Computed values

DFT-PBEsol run on OSU (P4/nmm), (100) face, slab thickness = 5.6 Å (remark: doubtful) finished: work function φ = 4.27 eV
BEEF-vdW run on Al₅Pd₂Zr (I4/mmm), (100) face, slab thickness = 4.1 Å finished: work function φ = 4.49 eV